Calculated properties

Q: What does r2SCAN give for a neutral Pd interstitial (Pd_{i}) in yttrium silver palladium oxide YAgPd6O8 in Pm-3 (cell size N_atoms = 32)?
A: The largest shift of a host atom is 1.180 Å.

Task: estimate the r2SCAN result for the (1 1 0) face of Fe-Pd-Ni compound FePdNi4 in C2/m (12.8 Å thin film).
Answer: surface energy 2.37 J/m²

Task: estimate the PBEsol result for the Y-Ru-Rh compound Y4Ru3Rh in P4/mmm.
Answer: density of states within about 0.4 eV of the Fermi level 0.717 states/eV per atom

Q: What does PBEsol give for Cd substituting for Ag in SrAgCuSi2 in I-4m2 (1 in 5)?
A: The substitution energy is 0.25 eV.